Computed values

At the r2SCAN level, the alpha-SrSi2(001) surface (6.5 Å thin film) shows a surface energy γ of 0.92 J/m^2. At the PET-OMat-S (machine-learned potential) level, the cotunnite-type BaH2(001) surface (15.5 Å thin film) shows a surface energy γ of 0.42 J/m^2. According to PBE, the tetragonal Li2AgSn2(001) surface (space group No. 141) (14.9 Å thin film) (remark: doubtful: it includes the strain energy of another functional's geometry) has a surface energy γ of 1.03 J/m^2. At the LAK level, the NaCl-type KH(110) surface (11.9 Å thin film) (remark: doubtful: it includes the strain energy of another functional's geometry) shows a surface energy γ of 0.38 J/m^2. At the PBEsol level, the tetragonal PbSn4Te5(110) surface (space group No. 139) (9.7 Å thin film) (remark: doubtful: it includes the strain energy of another functional's geometry) shows a surface energy γ of 0.24 J/m^2. According to PBE, the (11-20) surface of wurtzite AlP (space group P63mc) (15.5 Å film) has a surface energy γ of 0.82 J/m^2. At the r²SCAN+D3(BJ) level, the cubic Cs2MoTlF6(110) surface (space group No. 225) (13.5 Å thin film) (remark: doubtful: it includes the strain energy of another functional's geometry) shows a surface energy γ of 0.30 J/m^2. According to PBE, the (001) surface of TiW4 (space group C2/m) (8.2 Å film) (remark: doubtful: it includes the strain energy of another functional's geometry) has a surface energy γ of 3.73 J/m^2. According to PBE, the tetragonal LiErO2(001) surface (5.2 Å thin film) (remark: doubtful: the run may have ended in a false, metastable or unconverged electronic or spin state) has a surface energy γ of 0.41 J/m^2. According to PBE, the tetragonal BaO2(001) surface (space group No. 139) (6.9 Å thin film) has a surface energy γ of 0.22 J/m^2. According to PBEsol, the tetragonal CoCu2(100) surface (space group No. 139) (3.7 Å thin film) has a surface energy γ of 2.12 J/m^2. At the PBEsol+D3(BJ) level, the (010) surface of Cd3ZnSe4 (space group Cm) (8.4 Å film) (remark: doubtful: it includes the strain energy of another functional's geometry) shows a surface energy γ of 0.57 J/m^2.